Computed values

We ran WC on B1 LiBr (remark: doubtful: it includes the strain energy of another functional's geometry) and found that its energy relative to wurtzite is -18.75 meV per atom.